compound & symmetry & system & functional & remark & result \\
\hline
dissociation of adsorbed CHCHCHCHC into adsorbed CCHCHCHC and H on Ni/Si-terminated NiSi(010) (b < a < c setting) & - & - & optB88-vdW//rev-vdW-DF2 & not checked against measurements; the surface itself rearranges & ΔE$_r$ (each adsorbed species calculated separately) 0.83 eV \\
Ir(111) with a quarter monolayer of O adsorbed at fcc hollows in a (2×2) pattern & - & C atom (bonded to 3 H and C; one of 3 alike) of intact adsorbed GaEt3, coverage 0.98 per nm² & RPBE ΔSCF on r²SCAN+rVV10 geometries & its lab check passed, but had no case like this; at best metastable, as a reacted form is lower & C 1s core-electron binding energy (CEBE) from E$_F$ on a scale anchored to one measured line 283.41 eV \\
H-terminated Si(111) (one H per top Si atom) with 7.8 H per nm² replaced by Br & - & removal of one surface atom as SiBr(g), 1.15 nm² cell & RPBE//r²SCAN+rVV10 & not checked against measurements; an upper bound & removal energy of the most easily removed site found, with surface species providing any ligands 4.65 eV \\
clean GaN(0001) 2x2, Ga adatom model & - & reaction AlCl3(g) → AlCl2* + Cl* (dissociative adsorption; AlCl2 goes to the Ga adatom and Cl to the Ga rest atom) at an adatom and the nearest rest atom (bare Ga and bare Ga), 1.05 nm² cell & RPBE//r²SCAN+rVV10 & not checked against measurements & adsorption energy before reaction (negative if bound) -1.24 eV \\
solid In(C6H14NS)2Cl (C6H14NS has SMILES CN(C)CC(C)(C)[S-]) & - & molecular crystal, space group P212121, 4 formula units per primitive cell & rev-vdW-DF2 & - & crystal density 1.556 g/cm3; shortest unit-cell edge 10.587 angstrom; length of the second-longest crystallographic axis 11.033 angstrom; largest of the lattice parameters a, b and c 15.157 angstrom \\
interstitial H in amorphous In-Ga-O with an In/Ga atomic ratio of 2/1 & - & 180-atom sample no. 2 & DD-PBE0 + transition-state theory with r²SCAN prefactors & a learned potential made the glass; the activation energy is too high, to judge by measurements & log10 of the defect diffusivity in cm²/s, charge +1, 100 °C -16.9; log10 of the defect diffusivity in cm²/s, charge +1, 200 °C -13.6; log10 of the defect diffusivity in cm²/s, charge +1, 300 °C -11.5; log10 of the defect diffusivity in cm²/s, charge +1, 400 °C -10.1 \\
c-BN & - & Y$_{B}$ defect, neutral & HSE06 (partly with r²SCAN force constants) + T-matrix & not checked against measurements; from a small supercell, whose images affect the defect strongly & phonon-scattering resonance frequency f$_{res}$ 4.4 THz \\
gaseous WO(OMe)2 & - & name: dimethoxooxotungsten & ωB97M-V//ωB97X-D3(BJ) & - & W 5d character of the excess-electron orbital in the relaxed anion 80 %; O 2p character of the excess-electron orbital in the relaxed anion 8 %; W 6s character of the excess-electron orbital in the relaxed anion 6 %; root-mean-square radius of the excess electron's orbital at the optimized anion geometry 1.4 angstrom \\
amorphous In-Ga-Zn oxide (In:Ga:Zn = 4:2:3) & - & O atom (bonded to 2 In, 1 Ga and 1 Zn at 1.82 to 2.25 Å), defect-free, quenched sample 2 & r2SCAN meta-GGA & such values missed their lab check; a learned potential made the glass & ¹⁷O quadrupolar coupling constant C_Q -2.57 MHz; asymmetry parameter of the nuclear quadrupole interaction 0.78 \\
gas-phase dissociative attachment (e + HfF$_3$(NH$_2$) → NH$_2$ + HfF$_3$⁻) & - & - & ωB97M-V//ωB97X-D3(BJ) & not checked against measurements & thermochemical reaction threshold ΔE(0 K) 3.43 eV \\
a-Al$_2$O$_3$ with an OH site density of 7.2 sites/nm² & - & reaction [C6H6N]* + Mo(PhEt)2 → [C6H6N]Mo(PhEt)* + PhEt (Mo(PhEt)2 = bis(ethylbenzene)molybdenum) at a full inhibitor layer of aniline (bound by aniline + OH* → C6H6N* + H2O; 4.5 per nm²), less one molecule per cell,, 1.11 nm² cell & r²SCAN+rVV10 & not checked against measurements; one patch of a glass that a learned potential made; the slab has a lower form & energy of the separated products relative to the separated reactants 1.18 eV \\
IrHF$_3$⁺ → F⁺ + IrHF$_2$ in the gas phase & - & - & ωB97M-V//ωB97X-D3(BJ) & not checked against measurements & energy of dissociation at 0 K 10.00 eV \\
(0001)-oriented wurtzite-phase ZnO, surface-hydroxylated to 5.6 bridging OH groups/nm² & - & surface O atom (bonded to 2 H and Zn; donating an H bond to O, donating an H bond to S; 0.6 Å above the adsorbate-free surface's top heavy atom) beside reacted EtSH (split into C2H5S (on Zn) and H (on O)), coverage 0.92 per nm² & PBEsol ΔSCF on r²SCAN+rVV10 geometries & its lab check passed, but had no case like this; the slab has an unscreened polarization field; the slab's own field lowers the top's lines by roughly 0.2 eV against the substrate's; other products may be lower & O 1s binding energy (referenced to the vacuum level of the adsorbate-free surface, calibrated to one measured line) 535.83 eV; binding energy offset of the oxygen 1s photoemission peak from the substrate's own peak 2.30 eV \\
2H-AlN & - & C$_{N}$–V$_{N}$, charge +1, spin 1/2, about Cs symmetry, nucleus: Al with 3 N at 1.90 to 1.92 Å and 1 C at 1.99 Å, 5.98 Å from the atom with the most spin & HSE06 hybrid DFT & - & e²qQ/h of ²⁷Al 2.07 MHz; nuclear quadrupole coupling asymmetry η 0.73; Voronoi spin population of the atom 0.019 electrons; s contribution to the site's PAW-sphere spin magnetisation 0.003 electrons; p-orbital spin population in the atom's PAW sphere 0.008 electrons; d-orbital spin population in the atom's PAW sphere 0.003 electrons \\
Pt$_2$YSi$_2$ & I4/mmm & r2SCAN structure & r²SCAN with spin–orbit coupling & - & areal ballistic conductance for transport normal to the (001) plane 0.666 ×10¹⁵ S/m²; areal ballistic conductance for transport normal to the (100) plane 0.568 ×10¹⁵ S/m²; areal ballistic conductance for transport normal to the (110) plane 0.568 ×10¹⁵ S/m²; areal ballistic conductance for transport normal to the (101) plane 0.601 ×10¹⁵ S/m²; areal ballistic conductance for transport normal to the (111) plane 0.586 ×10¹⁵ S/m² \\
glassy InGaZnO$_4$ & - & O atom (bonded to 2 In, 1 Ga and 1 Zn; 2.94 Å from the defect) at an O vacancy holding one H (charge +1; as H on metal; the missing O was bonded to 3 In and 1 Zn; nearest metals Zn at 2.1 Å, In at 2.1 Å, In at 2.6 Å, In at 2.8 Å and Ga at 3.0 Å) & LAK on r²SCAN geometries & such values missed their lab check; a learned potential made the glass; the structure isn't a minimum in HSE06 & ¹⁷O quadrupolar coupling constant C_Q 2.07 MHz \\
gaseous WI5 & - & name: tungsten pentaiodide & ωB97X-D3(BJ) & - & vibrational zero-point energy 0.097 eV; lowest harmonic vibrational frequency 6 cm⁻¹; highest normal-mode frequency (harmonic) 261 cm⁻¹ \\
electron attachment to an isolated Si$_2$H$_5$(NiPr$_2$) molecule with dissociation into neutral SiH$_2$(NiPr$_2$) and the SiH$_3$⁻ anion & - & parent molecule: (diisopropylamino)disilane & r²SCAN-D4//ωB97X-D3(BJ) & not checked against measurements & thermochemical reaction threshold ΔE(0 K) 1.61 eV \\
one Ru atom on a free-standing 1H-MoSe$_2$ monolayer with an Se tetravacancy, two adjacent sites vacant in both the top and bottom faces & - & where it lands, in a periodic sheet of 77 atoms & HSE06+rVV10 on r²SCAN+rVV10 geometries & - & highest occupied eigenvalue aligned to the electrostatic vacuum potential on the atom's side -5.41 eV; lowest unoccupied level relative to vacuum on the atom side -4.55 eV \\
beta-Si$_3$N$_4$ & - & O$_{N}$–P$_{Si}$, charge 0, on the N site with 3 Si at 1.73 Å, atom: O with 2 Si at 1.64 Å, part of the defect & r²SCAN ΔSCF & such values missed their lab check & O 1s BE shift referenced to the oxygen-on-nitrogen defect with charge +1 -2.50 eV; initial-state O 1s binding-energy shift with respect to the O_N defect with charge +1 -2.85 eV; final-state contribution to the O 1s core-level shift relative to O on the N site in charge state +1 0.35 eV \\
I loss from SiH$_2$I$_2$* to give SiH$_2$I* and I* on the Si-terminated (112) facet of tetragonal-phase MoSi$_2$ already carrying 12.1 O adatoms per nm² & - & 1.24 nm² cell & rev-vdW-DF2 & not checked against measurements; the surface itself rearranges; the layer has a lower arrangement that the search missed; may include a further rebuilding of the surface & ΔE$_r$ (each adsorbed species calculated separately) -0.23 eV \\
BaTaSe3 & P63/mmc & - & r2SCAN meta-GGA & without dispersion, so weakly bound layers or chains may lie too far apart & a 7.239 angstrom; unit cell dimension c 5.881 angstrom \\
bilayer of a-HfO$_2$ on top of a-InGa$_3$Zn$_2$O$_8$ & - & O atom (bonded to 2 Ga at 1.84 to 1.91 Å and 1 In at 2.16 Å; 3.1 Å into the amorphous InGa3Zn2O8 from the interface) in a stack & PBEsol ΔSCF on HSE06 geometries & atoms' shifts narrowly missed their lab check; one small model of the interface & ΔBE(O 1s) vs. the amorphous InGa$_3$Zn$_2$O$_8$ interior mean -0.77 eV; initial-state O 1s CLS (vs. a-InGa$_3$Zn$_2$O$_8$ interior average) -0.84 eV; O 1s final-state shift vs. the mean BE inside the a-InGa$_3$Zn$_2$O$_8$ layer 0.07 eV \\
interstitial Cl in amorphous In-Zn-O with an In/Zn atomic ratio of 2/1 & - & mean over sites, Fermi level at the conduction band minimum, against ½Cl2 & HISS & a learned potential made the glass; not checked against measurements & energy of formation for charge state -1 -0.99 eV \\